Calculations on (100) cleavage of PdCu [Pm-3m] (interlayer spacing 1.49 Å at the cut, Cu termination on one face and Pd on the other) with r2SCAN meta-GGA yield a surface broken bond density D_b of 67.6 per nm² and a P-wave modulus perpendicular to the plane of 199 GPa.
Calculations on (100) cleavage of NiSi [Pnma] (MnP prototype, lattice parameters b < a < c, cut across a 0.73 Å interplanar gap, each side ending in Si) with r2SCAN meta-GGA yield a surface broken bond density D_b of 43.0 per nm² and a P-wave modulus perpendicular to the plane of 309 GPa.
Calculations on (10-14) cleavage of AlN [P6₃mc] (wurtzite, cleaved between planes 0.38 Å apart, Al-terminated on both faces) with r2SCAN meta-GGA yield a surface broken bond density D_b of 16.3 per nm² and a P-wave modulus perpendicular to the plane of 378 GPa.
With r2SCAN meta-GGA, we obtain for cleavage on the (110) plane of VAl3 [I4/mmm] (D022 structure, cut between atomic planes 1.32 Å apart, with Al outermost on one side and V and Al on the other) a surface broken bond density D_b of 55.1 per nm² and a P-wave modulus perpendicular to the plane of 323 GPa.
Calculations on cleavage on the (001) plane of SiO2 [P42/mnm] (rutile-type structure, cut between atomic planes 1.33 Å apart, with Si and O outermost on both sides) with r2SCAN meta-GGA yield a surface broken bond density D_b of 22.8 per nm² and a P-wave modulus perpendicular to the plane of 766 GPa.
With r2SCAN meta-GGA, we obtain for cleavage on the (10-11) plane of Mg [P63/mmc] (cut between atomic planes 2.02 Å apart) a surface broken bond density D_b of 37.8 per nm² and a P-wave modulus perpendicular to the plane of 70 GPa.
With r2SCAN meta-GGA, we obtain for cleavage on the (10-11) plane of MoSi2 [P6222] (C40 structure, a cut that shares one atomic plane's atoms between the two sides, with Si outermost on both sides) (remark: treated as a metal, though r2SCAN gives it a small gap; this cut was chosen for its relaxed work, and a flat one may break fewer bonds) a surface broken bond density D_b of 56.8 per nm².